DFT results

RuSi in Pm-3m, cubic, ruthenium atoms randomly occupying silicon lattice sites, concentration 12% on the silicon sublattice, 6.1 per 100 sites overall by PBEsol → root-mean-square displacement of atoms from their ideal lattice positions 0.18 Å, largest principal strain against the perfect crystal at equal volume (in any cell, uncertain by up to 2 points) 2.5 %
dissociation step *CHCHCC → *CHCHC + *C on the Al-terminated (110) facet of Al<sub>3</sub>Ti by optB88-vdW//rev-vdW-DF2 (remark: not checked against measurements) → reaction energy for separately adsorbed reactants and products 0.39 eV
OH-terminated amorphous HfO<sub>2</sub> (6.7 OH nm⁻²), HfCl4 adsorbed on a full inhibitor layer of butanethiol (bound by BuSH + OH* → C4H9S* + H2O; 3.3 per nm²), supercell area of 1.19 nm² by ωB97M-V//r²SCAN+rVV10 (remark: not checked against measurements; includes a rearrangement of the surface; one patch of a glass that a learned potential made) → energy change on adsorption of the intact molecule (negative if bound) -1.71 eV
amorphous InGaZnO_x (In/Ga/Zn molar ratio 4/1/1), In atom (neighbours O at 2.15, 2.15, 2.16, 2.18, 2.20 and 2.25 Å; nearest metal Ga at 3.14 Å; 2.71 Å from the defect) at interstitial H (charge +1; as a hydroxyl; nearest metals Zn at 2.2 Å, Zn at 2.3 Å, In at 2.7 Å, In at 2.7 Å and In at 2.8 Å) by HSE06 ΔSCF on r²SCAN geometries (remark: not checked against measurements; a learned potential made the glass; includes a lasting rearrangement of the glass; without the cell's charged background, about 0.2 eV higher per unit of positive charge) → E<sub>B</sub>(In 3d) − ⟨E<sub>B</sub>(In 3d, defect-free film)⟩ 0.16 eV
clean W(110) compared with amorphous SiO<sub>2</sub> with an OH density of 4.1 nm⁻², initial uptake of isopropoxodimethylaluminium after the inhibitor aniline (100 Pa; a full layer wherever it stays), precursor partial pressure 10 Pa by transition-state theory on r²SCAN+rVV10 (no better than guessing on published processes) (remark: this method missed its lab check on sticking probabilities; first steps on ideal surfaces, not a film's selectivity; one patch of a glass that a learned potential made; the limits are for a further step that takes 1 s or no time; the reference surface relaxed to a lower form; the slab has a lower form; this approach missed its lab check on selectivity; uptake on SiO2 may be too high; uptake on W(110) is rough) → lower limit of log_10[R<sub>uptake</sub>(W(110))/R<sub>uptake</sub>(SiO<sub>2</sub>)] at 250 °C -1.8, lower limit of log_10[R<sub>uptake</sub>(W(110))/R<sub>uptake</sub>(SiO<sub>2</sub>)] at 350 °C -4.7, upper bound of log_10(r_W(110)/r_SiO<sub>2</sub>), r = uptake rate, at 250 °C 0.0, upper bound of log_10(r_W(110)/r_SiO<sub>2</sub>), r = uptake rate, at 350 °C 0.0
bare Cu(100), ordered monolayer of the thiol C8H18S (R-SH → RS* + ½ H2, R = octyl), 3.94 molecules per nm², 1 per cell by r²SCAN+rVV10 on rev-vdW-DF2 geometries (remark: not checked against measurements; without the metal adatoms that real thiolates bind) → reaction energy per molecule relative to the uncoated surface and gas-phase molecules (negative = favorable) -2.35 eV
intermediate in the aqueous cleavage of the Si-H bond of SiH(SiH3)2-H (a cluster model of silicon) by HF2⁻ with NH4⁺, 3 further explicit waters, etchant at 1 mol/L, its parts already together, associative path; at this point: adduct by ωB97M-V/SMD//B3LYP-D4 → Wiberg index of the scissile Si–H bond to the leaving group 0.91, IAO charge on the central Si atom 0.47 e, leaving H atom charge (IAO) -0.17 e, new-bond Si–F Wiberg index 0.25
2H-WS2 in P63/mmc, interstitial F, with the pure elements as reservoirs by HSE06 (remark: a lower state may be missing; not checked against measurements) → midgap formation energy -0.66 eV, favoured charge state with the Fermi energy at the middle of the band gap -1 e, defect formation energy at the valence band maximum (q = -1) 0.14 eV
amorphous InGaZnO_x (In/Ga/Zn molar ratio 2/1/1), In atom (bonded to 5 O; 3.29 Å from the defect) at an O vacancy holding two H (charge +2; as one H on metal and a hydroxyl; the missing O was bonded to 3 In and 1 Zn; nearest metals Zn at 1.8 Å, In at 2.1 Å, In at 2.4 Å, In at 2.4 Å and Ga at 3.8 Å) by HSE06 on r²SCAN geometries (remark: such values missed their lab check, which had only other elements; a learned potential made the glass) → ¹¹⁵In quadrupolar coupling constant C_Q 130 MHz
hydroxylated monoclinic ZrO2(-111), with 4.5 bridging OH per nm², reaction [C4H11O3P]* + Ru(tmm)(CO)3 → [C4H11O3P]Ru(tmm)(CO)2* + CO (Ru(tmm)(CO)3 = tricarbonyl(trimethylenemethane)ruthenium) at a full inhibitor layer of butylphosphonic acid (bound by BuPO3H2 + OH* → PC4H10O3* + H2O; 4.5 per nm²), 1.33 nm² cell, gas at 10 Pa by transition-state theory on r²SCAN+rVV10 (remark: not checked against measurements; an unconfirmed saddle; the reference layer relaxed to a lower form; with estimated vibrations) → Arrhenius activation energy referenced to the adsorbed state at 250 °C 2.07 eV, log10 of the first-order pre-exponential factor for reaction of the adsorbed species in s⁻¹ at 250 °C 13.2, log10 of the forward rate constant from the adsorbed state (s⁻¹) at 250 °C -6.8, log10 of the reverse rate constant in s⁻¹ at 250 °C 9.7, log10 γ (γ = reaction probability per collision) at 250 °C -21.5
gaseous PtI2, name: platinum diiodide by ωB97X-D3(BJ) → zero-point vibrational energy 0.032 eV
C<sub>7</sub>H<sub>6</sub>NO<sub>4</sub>⁺(aq), singlet, protonated at carboxyl O ×2 and ring N; ligand, in any protonation state: dipicolinate by B3LYP-D4/C-PCM with no outer waters → highest harmonic frequency 3685 cm-1